Simulation summary

formula	space group	theory	electron effective mass mn* (density of states) [mₑ]	effective conduction band density of states (300 K) [cm⁻³]	energy offset of the second conduction band from the first [eV]	effective mass of a hole (m*h) [mₑ]	DOS effective mass m*_DOS (holes) [mₑ]	effective density of states for holes at T = 300 K [cm⁻³]
SrLu2O4 (strontium lutetium oxide)	Fd-3m, #227	r2SCAN	0.41	6.6e+18	0.83	2.2	8.9	6.7e+20
C10H22N2O	C2/c, #15	r2SCAN+rVV10	0.73	1.6e+19	0.30	7.4	8.7	6.4e+20
Fr2KTlBr6	Fm-3m, #225	r2SCAN+rVV10	0.44	7.3e+18	3.19	2.5	8.8	6.5e+20
RbKHfS3	C2/c, #15	r2SCAN+rVV10	2.2	8.3e+19	0.41	2.2	3.8	1.8e+20